tungsten triselenide (P4/ncc, no. 130)
functional: r²SCAN
orientationally averaged effective hole mass (harmonic average): 0.821 m0

Li$_9$NP$_2$ (R-3m, no. 166), +3% equibiaxial strain in (10-10)
functional: GGA-PBEsol
orientationally averaged effective hole mass (harmonic average): 0.920 m0
strain energy per atom: 7.438 meV/atom
avg. in-plane stress (+ = tension): 2.270 GPa

tetragonal BaTiO3 (P4mm)
functional: GLLB-SC
remark: doubtful
orientationally averaged effective hole mass (harmonic average): 1.416 m0

ordered Mg$_{0.75}$Zn$_{0.25}$O (R-3m, no. 166), -2% equibiaxial strain in (0001)
functional: GGA-PBE
orientationally averaged effective hole mass (harmonic average): 1.113 m0
strain energy per atom: 9.499 meV/atom
avg. in-plane stress (+ = tension): -7.771 GPa

Ge$_2$N$_2$O (Cmc2$_1$, no. 36)
functional: r²SCAN
orientationally averaged effective hole mass (harmonic average): 1.395 m0

Na$_2$O$_3$Pt (Fddd, no. 70), -3% equibiaxial strain in (001)
functional: r²SCAN
orientationally averaged effective hole mass (harmonic average): 1.921 m0

beta-indium(II) selenide (P6$_3$/mmc, no. 194)
functional: PBE+D3(BJ)
orientationally averaged effective hole mass (harmonic average): 0.129 m0
arithmetic mean of the Voigt and Reuss shear moduli: 14.69 GPa
E$_{Hill}$: 37.48 GPa
elastic stiffness c11: 64.06 GPa
elastic stiffness c12: 21.34 GPa
experimental value: InSe (γ, R3m): hole mass 0.73 m_e (in the basal plane, photoluminescence)

Zn4S2SeTe (P3m1)
functional: GGA-PBE
orientationally averaged effective hole mass (harmonic average): 0.250 m0
arithmetic mean of the Voigt and Reuss shear moduli: 27.12 GPa
E$_{Hill}$: 70.30 GPa
elastic stiffness c11: 95.37 GPa
elastic stiffness c12: 41.40 GPa

LaLuO$_7$Si$_2$ (C2, no. 5)
functional: revTPSS
remark: doubtful
orientationally averaged effective hole mass (harmonic average): 1.931 m0

BiMnSbTe$_4$, two-dimensional structure, under an in-plane biaxial strain of +2.4%
functional: GGA-PBE
orientationally averaged effective hole mass (harmonic average): 0.309 m0
max. atomic spin moment m$_s$: 4.111 μB
strain energy per atom: 7.137 meV/atom
average in-plane stress (tensile positive): 2.095 N/m

GeSi5 (Imm2), +3.6% shear strain between [100] and [001]
functional: GLLB-SC
orientationally averaged effective hole mass (harmonic average): 0.227 m0

MoSSe (Cm, no. 8), +1.5% equibiaxial strain in (100)
functional: vdW-DF2
orientationally averaged effective hole mass (harmonic average): 0.777 m0

BaPbZr2O6 (Amm2)
functional: GGA-PBE
orientationally averaged effective hole mass (harmonic average): 1.642 m0

HfSi2C3 (P3m1)
functional: DFT-LDA
orientationally averaged effective hole mass (harmonic average): 2.212 m0

O$_6$PtSeSr$_2$ (C2/m, no. 12)
functional: GGA-PBE
remark: doubtful
orientationally averaged effective hole mass (harmonic average): 3.622 m0

Lu$_2$MgO$_4$ (I4/mmm, no. 139)
functional: GGA-PBEsol
remark: doubtful
orientationally averaged effective hole mass (harmonic average): 1.313 m0

La$_3$N$_3$O$_4$Ti$_2$ (I-4m2, no. 119), -1.5% equibiaxial strain in (001)
functional: GGA-PBE
orientationally averaged effective hole mass (harmonic average): 0.645 m0
strain energy per atom: 5.547 meV/atom
avg. in-plane stress (+ = tension): -4.565 GPa

tetragonal barium dioxide (I4/mmm, no. 139), ε_[100] = -1%, uniaxial
functional: GLLB-SC
orientationally averaged effective hole mass (harmonic average): 3.295 m0

3C-SiC (F-43m)
functional: MS2
orientationally averaged effective hole mass (harmonic average): 0.500 m0
experimental value: hole mass 0.45 m_e (3C)

ordered In$_4$Sn$_{0.5}$Si$_{0.5}$O$_8$ (P-1, no. 2), at 6 GPa
functional: TPSS
remark: doubtful
orientationally averaged effective hole mass (harmonic average): 8.143 m0

Ba2SrTi3O9 (P4/mmm), -3% uniaxial strain along [100]
functional: GGA-PBEsol
remark: doubtful
orientationally averaged effective hole mass (harmonic average): 1.173 m0

KLiAu2S2 (Amm2)
functional: GGA-PBE
orientationally averaged effective hole mass (harmonic average): 1.046 m0

Al$_2$O$_6$SrZr (Imm2, no. 44), at 6 GPa
functional: GGA-PBEsol
remark: doubtful
orientationally averaged effective hole mass (harmonic average): 1.315 m0

ordered AlP$_{0.75}$As$_{0.25}$ (P-4m2, no. 115)
functional: LDA+SOC
orientationally averaged effective hole mass (harmonic average): 0.324 m0